First-principles data

## MgCu4Sn (F-43m)
HSEsol results
lowest optical phonon at the zone centre (negative if imaginary): 74.63 cm⁻¹

## Ag$_2$InScSe$_3$S (P1)
DFT (r2SCAN) results
volume: 27 Å³/atom

## LaAgMo2O8 (I-4), at 10 GPa
DFT (r2SCAN) results
lattice constant a: 5.231 Å
lattice constant c: 11.08 Å
density: 6.207 g/cm³
mean distance to the nearest neighbour: 1.879 Å
shortest distance from Ag to its first shell of neighbours: 2.416 Å
longest distance from Ag to its first shell of neighbours: 2.473 Å

## EuPd$_2$Pt$_2$Ag (Imm2)
MS-B86bl results
net moment: 1.1 μB/atom